Computed values

r²SCAN gives NaK₂AsBr₂Cl₄ in I4/mmm a ΔHf of -1.54 eV/atom.

r²SCAN+rVV10 predicts that SnRu₄N₂O in P6̄m2 (remark: doubtful: it includes the strain energy of another functional's geometry) has a ΔHf of 0.20 eV/atom.

vdW-DF-cx predicts that SnIrZrLi in F4̄3m has a ΔHf of -0.76 eV/atom.

TPSS predicts that HgAgSr₂ in Amm2 (remark: doubtful: it includes the strain energy of another functional's geometry) has a ΔHf of -0.38 eV/atom.

PBEsol gives Mg₃HgS₃Se in R3m a ΔHf of -1.07 eV/atom.

r²SCAN gives Zr₂HfS₆ in P3̄1m (remark: doubtful: it includes the strain energy of another functional's geometry) a ΔHf of -1.82 eV/atom.

r²SCAN gives K2NiBr5 in I4mm a ΔHf of -1.33 eV/atom.

PBEsol predicts that BiIrPb₂O₆ in R3̄ has a ΔHf of -1.02 eV/atom.

PBEsol+D3(BJ)+SOC predicts that In2Al2PAs3 in Pmm2 has a ΔHf of -0.26 eV/atom.

r²SCAN gives AuZr₆P₂ in P6̄2m a ΔHf of -0.87 eV/atom.

r²SCAN gives TiNbN in P4/nmm a ΔHf of -1.25 eV/atom.

vdW-DF gives Ir₃Ti₂Mg in P4/mmm (remark: doubtful: it includes the strain energy of another functional's geometry) a ΔHf of -0.83 eV/atom.

PBEsol gives Al₃B₂N₅ in R3m a ΔHf of -1.07 eV/atom.

HSE06 predicts that TiZnSc₂O₆ in R3̄ has a ΔHf of -3.04 eV/atom.

r²SCAN predicts that SnZn₂S₂Se in P3m1 has a ΔHf of -0.62 eV/atom.

r²SCAN gives Ni₃La₂Si in P6̄m2 a ΔHf of -0.49 eV/atom.